- α-quartz SiO2 (P3221), interstitial N, charge -1, atom: Si with 3 O at 1.62 to 1.63 Å and 1 N at 1.70 Å, 1.7 Å from the defect: r2SCAN Bader charge of Si (ground state) 3.19 e, change in the Bader charge of Si (from the perfect crystal) -0.04 e
- beta-trisilicon tetranitride, v<sub>N</sub>–v<sub>Si</sub> pair, charge -3, on the N site with 3 Si at 1.73 Å: r2SCAN (remark: the vacancy's electrons may be shared out unevenly) Bader charge of Si (mean over 2 atoms 2.1 Å from the defect's centre) 2.28 e, Bader charge of N (one atom 2.2 Å from the defect's centre) -2.20 e, Bader charge of N (mean over 2 atoms 2.3 Å from the defect's centre) -2.21 e, Bader charge of N (one atom 2.7 Å from the defect's centre) -2.28 e, Bader charge of Si (mean over 2 atoms 3.0 Å from the defect's centre) 3.08 e, Bader charge of N (mean over 2 atoms 3.0 Å from the defect's centre) -2.32 e
- hydrogen-passivated Si(100)-2×1 surface with a single H on every dimer atom, surface Si atom (bonded to H and 2 Si, and to O of the adsorbate; level with the adsorbate-free surface's top heavy atom) beside reacted AlMe2(OiPr) (inserted into a surface Si-Si bond), coverage 0.85 per nm²: r2SCAN on r2SCAN+rVV10 geometries (remark: other products may be lower) Bader charge of Si (ground state) 1.17 e, Bader charge of Si (with the core hole, counting its charge) 0.39 e
- bare NiSi(010), in the setting Pnma, whose b is the shortest axis, Si atom (in Cl2HSi; bonded to H and 2 Cl, and to Si of the surface) of reacted SiHCl3 (split into Cl2HSi (on Ni and Si) and Cl (on Si)), coverage 0.89 per nm²: r2SCAN on r2SCAN+rVV10 geometries (remark: the thin slab distorts; the surface is metastable, as it has a lower form; other products may be lower) Bader charge of Si (ground state) 1.71 e, Bader charge of Si (with the core hole, counting its charge) 1.06 e, adsorbate's gain of Bader electrons with the core hole (which overstates the charge transfer) 0.82
- 4H-carborundum, Ge<sub>Si</sub>–O<sub>C</sub> pair, 4H polytype, charge 0, on the Si site with 4 C at 1.89 to 1.90 Å and the C site with 4 Si at 1.89 Å, atom: Si with 1 O at 1.68 Å and 3 C at 1.84 to 1.91 Å, 1.7 Å from the defect: r2SCAN Bader charge of Si (ground state) 2.87 e, change in the Bader charge of Si (from the perfect crystal) 0.11 e
- sinoite (disilicon dinitride oxide), O<sub>N</sub>–O<sub>N</sub> pair, charge -2, atom: Si with 2 O at 1.63 to 1.67 Å, 1 N at 1.74 Å and 1 Si at 2.25 Å, 1.4 Å from the defect: r2SCAN (remark: the vacancy's electrons may be shared out unevenly) Bader charge of Si (ground state) 1.96 e, change in the Bader charge of Si (from the perfect crystal) -1.17 e
- clean Si-Co-Si trilayer-terminated CoSi<sub>2</sub>(111), surface Si atom (bonded to 3 Co and Si, and to Si of the adsorbate; level with the adsorbate-free surface's top heavy atom) beside intact adsorbed SiF2, coverage 0.91 per nm²: r2SCAN on r2SCAN+rVV10 geometries Bader charge of Si (ground state) 0.43 e, Bader charge of Si (with the core hole, counting its charge) -0.59 e
- bare (-111) surface of monoclinic HfO<sub>2</sub>, Si atom (in C4H12NSi; bonded to N and 2 C, and to O of the surface) of reacted SiMe2(NMe2)2 (split into C4H12NSi (on Hf and O) and C2H6N (on Hf)), coverage 0.76 per nm²: r2SCAN on r2SCAN+rVV10 geometries (remark: other products may be lower) Bader charge of Si (ground state) 2.96 e, Bader charge of Si (with the core hole, counting its charge) 2.49 e, adsorbate's gain of Bader electrons with the core hole (which overstates the charge transfer) 0.27
- zincblende Si<sub>0.5</sub>Ge<sub>0.5</sub>, point defect Rh<sub>Si</sub>, an ordered alloy, charge -1, atom: Si with 4 Ge at 2.33 to 2.40 Å, 4.1 Å from the defect: r2SCAN (remark: metastable, as the same atoms form a lower defect) Bader charge of Si (ground state) 0.42 e, change in the Bader charge of Si (from the perfect crystal) 0.07 e